DFT results

r2SCAN+rVV10 gives CsKPo [Pnma] a formation energy from the elements of -1.14 eV per atom.

r2SCAN meta-GGA predicts that RbHSeO4 [P1] has a formation energy from the elements of -1.19 eV per atom.

r2SCAN+rVV10 predicts that the lead tin chloride Pb2SnCl6 [P42/mnm] has a formation energy from the elements of -1.30 eV per atom.

r2SCAN meta-GGA predicts that Ba2Ir3 [Cmce] has a formation energy from the elements of -0.25 eV per atom.

r2SCAN+rVV10 predicts that the cesium bismuth telluride Cs5Bi2Te5 [C2/m] has a formation energy from the elements of -0.88 eV per atom.

r2SCAN meta-GGA gives BaMgIn2Ga2 [P-3m1] a formation energy from the elements of -0.35 eV per atom.

r2SCAN meta-GGA predicts that the Ta-Nb-Rh compound Ta2NbRh3 [Pmma] has a formation energy from the elements of -0.48 eV per atom.

r2SCAN meta-GGA predicts that Sc2CHF [P3m1] has a formation energy from the elements of -1.70 eV per atom.

r2SCAN+U predicts that Ca9Y3Co4O24 [P1] has a formation energy from the elements of -2.44 eV per atom.

r2SCAN meta-GGA predicts that Sr2Mg(OH)6 [P21/c] has a formation energy from the elements of -1.95 eV per atom.

r2SCAN meta-GGA predicts that aluminate sodalite Al6O12SSr4 has a formation energy from the elements of -3.24 eV per atom.

r2SCAN+U predicts that BrCeO3Ti [C2/m] has a formation energy from the elements of -3.29 eV per atom.